ZrMnCoGe in F-43m, on the lattice of TiMnCoGe
functional: r²SCAN
remark: without LO-TO splitting
highest Γ-point phonon frequency: 311 1/cm

tetragonal InAl$_{2}$BN$_{4}$ in P$\bar{4}$2m, +1.2% strain applied along the [001] axis
functional: PET-OMAD-S (machine-learned potential)
mean atomic volume: 10 Å3/atom